Computed values

Formula & System & Functional & Remark & Result \\
\hline
5-layer MoSe₂ stacked as AbA BcB CaC AbA CaC (anion sites upper case, cation sites lower case) & sites lettered from the bottom, anions in capitals & rev-vdW-DF2 & not checked against measurements & valence band maximum with respect to the top-surface vacuum level -5.211 eV; CB edge position vs. top vacuum level -4.332 eV \\
AbC/BcA-stacked ZrSSe over SnSe₂ (Se, Zr and S planes from the bottom up) & sites lettered from the bottom, anions in capitals, strained to a common lattice & rev-vdW-DF2 with spin-orbit coupling & not checked against measurements & valence band maximum at the Γ point with respect to the top-surface vacuum level -5.776 eV; fraction of the VBM probability density in layer 1 from the bottom 94 %; fraction of the VBM probability density in layer 2 from the bottom 6 %; conduction band minimum at M relative to the top vacuum level -5.358 eV; layer 1 character of the conduction-band minimum (bottom layer = 1) 45 %; layer 2 character of the conduction-band minimum (bottom layer = 1) 55 % \\